[LDA] MgNa2SnTe4 (I-4): hole effective mass (harmonic mean over directions) = 0.439 m₀
[r2SCAN+D4+SOC] K3Rb3H4Cl2 (C2) (remark: doubtful): hole effective mass (harmonic mean over directions) = 2.674 m₀
[optB88-vdW] C2H6Br5SeTa (Cmc21): hole effective mass (harmonic mean over directions) = 2.289 m₀
[PBEsol] AlSb: hole effective mass (harmonic mean over directions) = 0.176 m₀ [expt.: hole mass 0.4 m_e (zincblende, 300 K)]